DFT results

IrPd<sub>3</sub>As<sub>8</sub> (space group R-3)
functional: GGA-PBEsol
electronic density of states near the Fermi level (within about 0.4 eV): 0.318 states/eV per atom

Mn<sub>4</sub>FeCo<sub>3</sub>Al<sub>4</sub> (space group I4mm)
functional: MACE-MPA-0 (machine-learned potential)
aggregate shear-wave velocity V<sub>S</sub>: 3.755 km s⁻¹
elastic Debye temperature θ<sub>D</sub>: 547.8 K

alpha-TeVO4 (space group P21/c)
functional: BEEF-vdW
largest local magnetic moment (spin contribution): 0.992 Bohr magnetons

TaWSSe<sub>3</sub> (space group P-3m1), neutral Cu interstitial (Cu<sub>i</sub>), cell size N<sub>atoms</sub> = 36
functional: r2SCAN+rVV10
electronic density of states near the Fermi level (within about 0.4 eV): 0.365 states/eV per atom

InAl<sub>5</sub>P<sub>4</sub>Sb<sub>2</sub> (space group P3m1), Ge dopant on a Sb site (Ge<sub>Sb</sub>) (next to 1 Al and 3 In), on 1 of 6 sublattice sites
functional: r²SCAN
electronic density of states near the Fermi level (within about 0.4 eV): 0.059 states/eV per atom

Au<sub>6</sub>In<sub>2</sub>Sn (space group C2/m)
functional: PET-OMat-S (machine-learned potential)
formation energy: -0.13 eV/atom

Pb<sub>4</sub>AsI<sub>5</sub> (space group C2/m)
functional: GGA-PBEsol
effective mass of electrons: 0.17 m_0

CsPb2F5 (space group I4/mmm), (100) surface, 7.1 Å film
functional: GGA-PBEsol
remark: doubtful: the cell's symmetry or starting geometry may have kept it from a lower structure
ionization energy: 4.80 eV

InAl<sub>6</sub>P<sub>4</sub>As<sub>3</sub> (space group R3m)
functional: r²SCAN
a-axis lattice constant: 3.975 Å
unit-cell edge length c: 68.24 Å

Y<sub>4</sub>RhNi(001) slab (space group C2/c), 10.1 Å thick film
functional: SOGGA
WF: 2.94 eV

In<sub>3</sub>Al<sub>4</sub>AsSb<sub>6</sub> (space group R3m), neutral Cu interstitial (Cu<sub>i</sub>), 42-atom host supercell, chemical potentials taken from the elemental phases
functional: r2SCAN+D3(BJ)
remark: doubtful: it includes the strain energy of another functional's geometry
formation enthalpy: 1.71 eV

SnSi<sub>11</sub> (space group P31m)
functional: WC
computed largest E<sub>g</sub> near the Fermi energy: 0.291 eV
computed energy gap between occupied and unoccupied states: 0.291 eV

Mg<sub>3</sub>ZnO<sub>4</sub>(100) slab (space group P4/nmm), 6.0 Å thick film
functional: HISS
computed energy gap: 3.53 eV

PtPd<sub>2</sub>In (space group P4/mmm), Au dopant on a Pd site (Au<sub>Pd</sub>), 12.5% Au doping
functional: AM05
electronic density of states near the Fermi level (within about 0.4 eV): 0.687 states/eV per atom

Zr3VN4 (space group Pm-3m)
functional: GGA-PBEsol
remark: not the ground state
magnetic moment: 0.22 μ_B/atom

Hf<sub>4</sub>ZnGa (space group P4/mcc)
functional: TASK
electronic density of states near the Fermi level (within about 0.4 eV): 0.907 states/eV per atom

Ti<sub>4</sub>C<sub>2</sub>PSe(11-20) slab (space group P-6m2), 6.4 Å thick film
functional: SOGGA
WF: 4.27 eV

AuAgIn (space group P3m1), Zn dopant on an In site (Zn<sub>In</sub>) (site 4 of 4), on 1 of 16 sublattice sites
functional: r²SCAN
substitution energy: 0.06 eV

HfPdSn (space group P6<sub>3</sub>mc), neutral Pd vacancy (V<sub>Pd</sub>), cell size N<sub>atoms</sub> = 36
functional: GGA-PBEsol
electronic density of states near the Fermi level (within about 0.4 eV): 0.292 states/eV per atom

La<sub>9</sub>In<sub>3</sub>C<sub>2</sub> (space group P-3m1), neutral La vacancy (V<sub>La</sub>) (14-fold site), 28-atom host supercell, chemical potentials taken from the elemental phases
functional: GGA-PBEsol
formation enthalpy: 2.34 eV

Cs<sub>3</sub>Rb<sub>3</sub>Bi<sub>2</sub> (space group P3m1)
functional: HSE
remark: doubtful: it includes the strain energy of another functional's geometry
formation energy: -0.39 eV/atom

CrCo<sub>3</sub> (space group Pm-3m)
functional: GGA-PBEsol
V/N: 10.2 Å³/atom

In<sub>3</sub>AlN<sub>2</sub>As<sub>2</sub>(010) slab (space group Cm), 5.5 Å thick film
functional: HSE
computed energy gap: 1.16 eV

RuRhZnSn (space group F-43m)
functional: r²SCAN
electronic density of states near the Fermi level (within about 0.4 eV): 0.321 states/eV per atom